Hf3C2N in P-3m1, No. 164 by r²SCAN+SOC -> electronic DOS in a window of about ±0.2 eV centered on the Fermi energy 0.148 states/eV per atom